First-principles data

Task: estimate the PET-OMat-S+D3(BJ) (machine-learned potential) result for rhombohedral ordered KCl0.8Br0.2(11-20) surface [R-3m, No. 166] (6.8-Å-thick slab).
Answer: specific surface energy 0.36 J/m^2

Task: estimate the r²SCAN result for tetragonal AgCu(110) surface [P4/nmm, No. 129] (4.0-Å-thick slab).
Answer: specific surface energy 1.24 J/m^2

Task: estimate the MACE-MPA-0 (machine-learned potential) result for rhombohedral MgSnAs2(11-20) surface [R3m, No. 160] (8.6-Å-thick slab).
Answer: specific surface energy 0.43 J/m^2

Task: estimate the SevenNet-0 (machine-learned potential) result for monoclinic MnFe5(100) surface [C2/m, No. 12] (3.4-Å-thick slab).
Answer: specific surface energy 2.23 J/m^2

Q: What does r²SCAN give for orthorhombic TiPdSi2(100) surface [Pmn2_1, No. 31] (3.9-Å-thick slab) (remark: doubtful: it includes the strain energy of another functional's geometry)?
A: The specific surface energy is 1.29 J/m^2.

Task: estimate the GGA-PBE result for the (110) surface of TaNb3 [Fm-3m] (11.7 Å film).
Answer: specific surface energy 2.16 J/m^2

Task: estimate the GGA-PBE result for MnP-type platinum monogermanide(010) surface [Pnma, No. 62] (5.6-Å-thick slab).
Answer: specific surface energy 1.11 J/m^2

Q: What does GGA-PBEsol give for rhombohedral thallium arsenic selenide(11-20) surface [R3m, No. 160] (14.7-Å-thick slab)?
A: The specific surface energy is 0.26 J/m^2.